Simulation summary

DFT-HSE06 run on baddeleyite (zirconium(IV) oxide), C in an interstitial position, charge +1, spin 1/2, about C1 symmetry, nucleus: Zr with 7 O at 2.08 to 2.24 Å and 1 C at 2.39 Å, 2.39 Å from the atom with the most spin (remark: this charge is never the stable one; the isotropic part is numerically unsure by about 3 MHz; the isotropic part lacks core polarization) finished: isotropic hyperfine parameter a for zirconium-91 = 25.0 MHz
DD-PBE0 on HSE06 geometries run on ordered Hf0.5Zr0.5O2 (space group Pc), La replacing Hf, polar orthorhombic phase, Hf and Zr in alternate (001) planes, charge +1, spin 1, about C1 symmetry, nucleus: Zr with 7 O at 2.03 to 2.28 Å, 7.62 Å from the atom with the most spin (remark: a lower, rearranged state exists; the defect's images may have set the spin's place; the isotropic part is numerically unsure by about 3 MHz; the isotropic part lacks core polarization) finished: isotropic hyperfine parameter a for zirconium-91 = -6.94 MHz